PET-MAD, by classical dynamics at 300 K predicts that La2NiSb2 in P63/mmc (temperature: 1200) has a coefficient of linear thermal expansion (CLTE) at 300 K from MD simulations using a universal machine-learning potential of 11.9 ppm/K.
G0W0 with the Bethe-Salpeter equation (from r2SCAN) predicts that downeyite (selenium dioxide) (remark: estimated for the indirect exciton, with the direct one at 5.08 eV) has a computed optical gap E_opt from G_0W_0 plus the Bethe-Salpeter equation of 4.80 eV.
a hydrogen-like model (on r2SCAN's band mass) gives the gold interstitial in ordered Sn0.75Ge0.25O2 in Immm (remark: a hydrogen-like estimate) a donor level below the CBM of 0.02 eV.
r2SCAN gives Na6MgO4 in P63mc a computed energy gap of 2.9 eV.
r2SCAN+D4 predicts that Hf3Se2(10-10) surface in P63/mmc has a workfunction of 4.1 eV.
r2SCAN gives Sc3CrO6 in R-3 a shear modulus of 87 GPa and a Young's modulus of elasticity of 226 GPa.
r2SCAN predicts that Sn2O3 (tin sesquioxide) in P21/c has a cell volume per atom of 15 Å^3/atom.
r2SCAN+rVV10 gives Pt5ZnAl2 in Cmmm an incompressibility of 233 GPa.
r2SCAN predicts that Ca2Ni3Ge2 in Pmma has a magnetic moment of 0.0 μB per atom.
r2SCAN+D4 predicts that TiTaSe4 in P2/m has a magnetic moment of 0.0 μB per atom.
r2SCAN+rVV10 gives CrB-type titanium monoboride (no spin) a computed energy gap of 0.0 eV. In experiments on TiB (Pnma), the band gap is 0 eV (a metal, no gap).
r2SCAN gives Ca3Ta4O12F2 in R-3m an incompressibility of 144 GPa.